DFT results

When a Zn atom (bonded to 4 O at 1.94 to 2.08 Å) (the lower in coupling of 2 such) in amorphous In-Zn oxide (In:Zn = 1:3) (defect-free, quenched sample 4) is calculated with LAK on r2SCAN geometries (remark: such values missed their lab check; a learned potential made the glass), the quadrupole coupling C_Q of ⁶⁷Zn is 20.2 MHz.
When a free-standing ZrO<sub>2</sub> slab (parent phase: polar orthorhombic Pca21, orientation: (010), cation layers: 3) (polar axis: c, adsorbates: none) is calculated with HSE06 on r2SCAN+rVV10 geometries (remark: not checked against measurements; it may have no barrier to the lower form; only metastable; the k-mesh can miss a band edge), the electron affinity (from the bulk band edge, face with the higher vacuum level) is 3.07 eV and the electron affinity (from the bulk band edge, face with the lower vacuum level) is 2.72 eV.
We ran r2SCAN+rVV10 on wz-Zn<sub>0.67</sub>Mg<sub>0.33</sub>O with Al and compensating vacancies on 4.17% and 2.08% of the cation lattice sites, respectively (fully relaxed, single Zn<sub>29</sub>Mg<sub>16</sub>Al<sub>2</sub>O<sub>48</sub> SQS, single domain) (remark: not checked against measurements) and found that its piezoelectric constant e33 is 1.49 C/m², its piezoelectric constant e31 is -0.66 C/m², its piezoelectric constant e15 is -0.47 C/m² and its piezoelectric constant e31,f of a clamped film is -1.50 C/m².
We ran PBEsol on HSE06 geometries on a vacant nitrogen site (Va<sub>N</sub>) in h-boron nitride (at the measured lattice, charge 0, spin 1/2, about Cs symmetry, nucleus: N with 3 B at 1.44 to 1.46 Å, 1.44 Å from the atom with the most spin, mean of 2 alike) and found that its isotropic ¹⁴N hyperfine coupling a is 3.45 MHz, its axial ¹⁴N hyperfine coupling b (A∥ = a + 2b) is 0.67 MHz, its quadrupole coupling eQVzz/h of ¹⁴N is 0.53 MHz and its net spin on the atom (in its Voronoi cell) is 0.010 electrons.
We ran HSE06 on nickel substituting for yttrium (Ni<sub>Y</sub>) in Al<sub>3</sub>N<sub>4</sub>Y (Cm) (ordered phase of the alloy) (remark: this method missed its lab check) and found that its lowest stable charge is -1 e.
When adsorbed CH<sub>3</sub>C(CH)CC(CH)CH<sub>3</sub> on Ru(10-11) is calculated with rev-vdW-DF2, the shortest bond from adsorbate C to surface Ru is 2.02 Å and the longest C-C bond length within the adsorbate is 1.52 Å.
When the Ti-N pair (Ti on Al's site and interstitial N) in aluminum (Fm-3m) (108-site supercell, pair separation 4.34 Å, 1 common host neighbor, N coordinated by 4 Al) is calculated with r²SCAN, the change in the relaxation volume on pairing is 0.2 Å³, the largest displacement of a host atom is 0.14 Å, the Bader charge of Ti is 0.92 e, the shortest Ti-Al distance is 2.72 Å, the displacement of Ti off the lattice site is 0.01 Å and the Bader charge of N is -2.46 e.
When adsorbed CH<sub>3</sub>C(CH)NC(CH<sub>3</sub>)O on Cu(111) is calculated with r2SCAN+rVV10//rev-vdW-DF2 (remark: the same calculation in rev-vdW-DF2 missed its lab check), the formation energy (against CH4(g), NH3(g), H2O(g) and H2(g)) is 5.88 eV.
When W in place of one N atom in the top plane of the N-terminated ε-TaN(10-11) surface (W relaxes off the site) is calculated with r2SCAN+rVV10 on rescaled rev-vdW-DF2 geometries (remark: the same calculation in rev-vdW-DF2 missed its lab check on pure metals), the substitution energy (W taken from solid W, N returned to gaseous NH3 minus 3/2 H2) is 4.88 eV.
We ran ωB97M-V/SMD//B3LYP-D4 on Ge-Si bond oxidation in SiGe (modeled as a Ge(GeH<sub>3</sub>)(SiH<sub>3</sub>)(OH)-SiH<sub>3</sub> cluster) by peracetic acid (PAA) in aqueous solution (explicit solvation by 3 extra waters, 1 molar etchant, oxidation in more than one elementary step) (remark: this method missed its lab check) and found that its electronic energy of the reactant complex relative to the separated reactants is -43.1 kJ/mol, its electronic energy of the first transition state relative to the separated reactants (Si-O forms) is 14.3 kJ/mol, its electronic energy of the first intermediate relative to the separated reactants (with the bond whole) is 2.6 kJ/mol, its electronic energy of the second transition state relative to the separated reactants (H transfer) is 6.7 kJ/mol, its electronic energy of the second intermediate relative to the separated reactants (with the bond whole) is -8.5 kJ/mol and its electronic energy of the third transition state relative to the separated reactants (Ge-O forms, Ge-Si breaks and O-O breaks) is 9.9 kJ/mol.
When the reaction CH2NH2* → CHNH2* + H* on Si-terminated NiSi2(111) is calculated with rev-vdW-DF2 (remark: not checked against measurements), the reaction energy (each species adsorbed separately) is 0.63 eV.
We ran a collision-limit estimate on PBE0-D3(BJ) on the gas-phase reaction PCl2 → PCl + Cl (remark: not checked against measurements) and found that its log10 of an upper bound on the high-pressure rate constant in s⁻¹ (200 °C) is -20.4, its log10 of an upper bound on the high-pressure rate constant in s⁻¹ (300 °C) is -14.1 and its log10 of an upper bound on the high-pressure rate constant in s⁻¹ (400 °C) is -9.7.
We ran transition-state theory on optB88-vdW//r2SCAN+rVV10 on the reaction Ru(C6H6)(chd) → Ru(chd)* + C6H6* (and then C6H6 leaves to the gas; Ru(C6H6)(chd) = (benzene)(1,3-cyclohexadiene)ruthenium) on clean TiN(100) (1.16 nm² supercell, gas pressure 10 Pa) (remark: r2SCAN+rVV10 missed its lab check on sticking probabilities; a higher saddle may lie on the way; an upper limit; the adsorbed molecule has a nearly broken bond) and found that its log10 of the net rate per site in s⁻¹, ignoring competing reactions (150 °C) is 4.2, its log10 of the net rate per site in s⁻¹, ignoring competing reactions (250 °C) is 4.2, its log10 of the net rate per site in s⁻¹, ignoring competing reactions (350 °C) is 4.1 and its log10 of the net rate per site in s⁻¹, ignoring competing reactions (450 °C) is 4.1.
We ran r²SCAN on He trapped at a vacancy in rhodium (Fm-3m) (He adjacent to 12 Rh) and found that its shortest He-Rh distance is 2.68 Å and its distance of He from the nearest ideal Rh site (a vacated one) is 0.00 Å.
When the gas-phase dissociation WF5(OiPr) → WF5 + OiPr is calculated with ωB97M-V//ωB97X-D3(BJ) (remark: not checked against measurements), the bond dissociation energy at 0 K is 3.87 eV.
We ran ωB97M-V//PBE0-D3(BJ) on the gas-phase reaction [BaI2]2 → 2 BaI2 (remark: not checked against measurements) and found that its dissociation enthalpy at 298 K is 220.2 kJ/mol, its Gibbs energy of reaction at 298 K and 1 bar is 163 kJ/mol, its Gibbs energy of reaction at 500 K and 1 bar is 120 kJ/mol and its Gibbs energy of reaction at 700 K and 1 bar is 77 kJ/mol.
We ran CCSD(T)//ωB97X-D3(BJ) on the gas-phase reaction Al(C<sub>2</sub>H<sub>5</sub>)<sub>3</sub> + HI → Al(C<sub>2</sub>H<sub>5</sub>)<sub>2</sub>I + C<sub>2</sub>H<sub>6</sub> and found that its reaction enthalpy at 298 K is -175.9 kJ/mol.
When NH<sub>2</sub> adsorbed on Cl-precovered Mo(110) with 8.9 Cl atoms per nm² (supercell area of 1.12 nm²) is calculated with rev-vdW-DF2, the shortest bond from adsorbate N to surface Mo is 2.11 Å and the N-H bond length within the adsorbate is 1.03 Å.
We ran PBEsol on P42/nmc-phase Hf<sub>0.5</sub>Zr<sub>0.5</sub>O<sub>2</sub> whose cation sites are 12.5% Al and whose O sites are 3.12% vacant, the vacancies compensating the dopant (epitaxially strained to the (001) plane of the polar phase at -2% biaxial strain, in its own lowest-energy orientation, single Hf<sub>14</sub>Zr<sub>14</sub>Al<sub>4</sub>O<sub>62</sub> SQS) (remark: not checked against measurements; the tetragonal cell is distorted, and is tetragonal only on average) and found that its shortest edge of the pseudocubic cell is 4.895 Å, its middle edge of the pseudocubic cell is 5.113 Å and its longest edge of the pseudocubic cell is 5.162 Å.
We ran r2SCAN ΔSCF on r2SCAN+rVV10 geometries on an O atom (bonded to C; one of 4 alike) of intact adsorbed Mo(CO)6 on clean NiAl(110) (adsorbate coverage of 1.08 per nm²) (remark: its lab check passed, but had no case like this; at best metastable, as a reacted form is lower) and found that its core-level O 1s binding energy (from the Fermi level, calibrated to one measured line) is 532.74 eV.
We ran B2GP-PLYP-D3(BJ)//ωB97X-D3(BJ) on the gas-phase dissociation SnH(OMe)2 → SnH(OMe) + OCH3 (remark: not checked against measurements) and found that its bond dissociation energy at 0 K is 1.75 eV.
When the gas-phase dissociative electron attachment e⁻ + IrMeCl2 → IrCl2 + CH3⁻ is calculated with PBE0-D3(BJ)//ωB97X-D3(BJ) (remark: not checked against measurements), the thermochemical threshold energy at 0 K is 2.45 eV.
When an In atom (bonded to 6 O at 2.07 to 2.28 Å) in amorphous InGaZnO<sub>4</sub> (defect-free, melt-quenched sample 6) is calculated with r²SCAN (remark: such values missed their lab check, which had only other elements; a learned potential made the glass), the quadrupole coupling C_Q of ¹¹⁵In is 180 MHz and the field-gradient asymmetry η is 0.43.
When the reaction of GeCl<sub>4</sub> with SiH<sub>4</sub> to form GeCl<sub>3</sub>SiH<sub>3</sub> and HCl in the gas phase is calculated with ωB97X-D3(BJ), the Ge-Cl distance (reacting bond in the first reactant) is 2.11 Å, the Ge-Cl Mayer bond order (reacting bond in the first reactant) is 1.12, the Hirshfeld charge on the Ge in the first reactant is 0.42 e, the H-Si distance (reacting bond in the second reactant) is 1.48 Å and the H-Si Mayer bond order (reacting bond in the second reactant) is 0.96.
When iron substituting for gallium adjacent to a vacant nitrogen site (Fe<sub>Ga</sub>–Va<sub>N</sub>) in wurtzite gallium nitride (charge +2, spin 2, about Cs symmetry, nucleus: Ga with 3 N at 1.87 to 1.88 Å, 3.66 Å from the atom with the most spin) is calculated with HSE06 (remark: the isotropic part lacks core polarization), the isotropic ⁶⁹Ga hyperfine coupling a is 4.30 MHz and the axial ⁶⁹Ga hyperfine coupling b (A∥ = a + 2b) is -1.02 MHz.
We ran harmonic transition-state theory on rev-vdW-DF2 on the ligand-loss step Al(N(CH<sub>3</sub>)<sub>2</sub>)3I(ad) → Al(N(CH<sub>3</sub>)<sub>2</sub>)2I(ad) + N(CH<sub>3</sub>)<sub>2</sub>(ad) on the Al/Sc-terminated Al<sub>3</sub>Sc(111) slab (remark: this method missed its lab check on barriers) and found that its log10 of the forward rate constant in s⁻¹ (200 °C) is 7.6, its log10 of the forward rate constant in s⁻¹ (300 °C) is 8.6, its log10 of the forward rate constant in s⁻¹ (400 °C) is 9.4 and its log10 of the backward rate constant in s⁻¹ (300 °C, per site at unit coverages) is 5.6.
We ran HSE06 (relaxed in HSE06) on hydrogen interstitial (H_i) in a-In-Ga-Zn-O with In:Ga:Zn = 4:2:3 (mean across sites) (remark: a learned potential made the glass; probably too shallow; leaves out levels buried in the valence band, so may be too shallow) and found that its filled Kohn-Sham level of H relative to the conduction band minimum (charge -1) is -1.85 eV.
When the reaction Ru(tmm)(CO)3 → Ru(tmm)(CO)2* + CO* (Ru(tmm)(CO)3 = tricarbonyl(trimethylenemethane)ruthenium) at a full inhibitor layer of trimethoxy(propyl)silane (bound by Si(nPr)(OMe)3 → SiC6H15O3* + ½ H2; 1.8 per nm²) on clean platinum (111) surface (1.67 nm² supercell, gas pressure 10 Pa) is calculated with transition-state theory on r2SCAN+rVV10 (remark: not checked against measurements; from a constrained structure, not a true saddle; the inhibitors move aside, over an unknown barrier; the product can fall back, so it assumes a further step that takes 1 s; the top may be a constrained point on the way into the layer; with estimated vibrations), the log10 of the net rate per site in s⁻¹, ignoring competing reactions (150 °C) is -2.4, the log10 of the net rate per site in s⁻¹, ignoring competing reactions (250 °C) is -4.5 and the log10 of the net rate per site in s⁻¹, ignoring competing reactions (350 °C) is -5.9.
When the reaction GeH2* → GeH* + H* (decomposition of an adsorbed fragment; the group's H moves to a surface Ge atom that is two bonds from its site) bridging the two atoms of one dimer (Ge and Ge) on otherwise clean silicon (001)-(2×1) surface whose top atomic layer is germanium (2.36 nm² supercell) is calculated with transition-state theory on r2SCAN+rVV10 (remark: this method missed its lab check on barriers; a lower path may exist; a state with two lone dangling bonds may have a lower, spin-polarized form), the log10 of the rate constant of crossing the barrier in s⁻¹ (400 °C) is 5.7, the log10 of the rate constant of crossing the barrier in s⁻¹ (600 °C) is 7.4, the log10 of the rate constant of crossing the barrier in s⁻¹ (800 °C) is 8.5 and the log10 of the rate constant of crossing the barrier in s⁻¹ (1000 °C) is 9.2.
When an interstitial metal atom, Co, in a-SiN:H with hydrogen concentration of 20 at.% (defect charge +2, E<sub>F</sub> at mid-gap, mean over cells (lowest-energy site in each)) is calculated with r2SCAN+rVV10 on r2SCAN geometries (remark: not checked against measurements; the glass is a bond-switching model; the glass settled further in some cells; the guest binds to a flaw of the glass in some cells), the solution energy (against bulk Co) is 2.94 eV and the solution energy (against a free Co atom) is -1.95 eV.
When the reactant complex of the gas-phase reaction Mo(cyclo[CH2CHCHCHCHCHCH])(CO)2 + SiH(OSiH3)3 → MoH(cyclo[CH2CHCHCHCHCHCH])(Si(OSiH3)3)(CO)2 (singlet; second reactant: a molecular model of a hydride; surface modeled: silica) is calculated with PW6B95-D3(BJ)//ωB97X-D3(BJ) (remark: not checked against measurements), the enthalpy at 298 K relative to the separated reactants is -88.4 kJ/mol.
We ran DLPNO-CCSD(T)/CBS//B3LYP-D4 plus ωB97M-V/SMD solvation on the formation of SiH<sub>3</sub>(NH<sub>2</sub>) and Si(OH)(NH<sub>2</sub>)<sub>2</sub>(OOH) from Si(OH)(NH<sub>2</sub>)<sub>2</sub>(NHSiH<sub>3</sub>) and H<sub>2</sub>O<sub>2</sub> in aqueous solution (undissociated solutes at 1 mol L⁻¹ in pure water, no explicit solvent molecules) (remark: checked against only a few measurements) and found that its Gibbs energy of reaction at 25 °C is -20.5 kJ/mol.